Calculated properties

1. low-density amorphous InGaZnO4 (5.53 g/cm³), O atom (bonded to 1 In and 2 Ga; 3.31 Å from the defect) at an O vacancy holding two H (charge +2; as one H on metal and a hydroxyl; the missing O was bonded to 3 In and 1 Ga; nearest metals Ga at 1.9 Å, In at 2.3 Å, In at 2.4 Å, In at 2.6 Å and In at 3.5 Å): HSE06 on r2SCAN geometries (remark: such values missed their lab check; a learned potential made the glass; includes a lasting rearrangement of the glass) electric quadrupole coupling constant C_Q of the O-17 nucleus 4.54 MHz